First-principles data

an S vacancy with added F near the interface of amorphous HfO2 on monolayer WS2, 1.5 Å into the monolayer WS2 from interface 1
functional: TASK
remark: one site in one model; one charge is only metastable; the same calculation in HSE06 missed its lab check
trap level Et(0/-1) measured from EV of the WS2 monolayer: 1.89 eV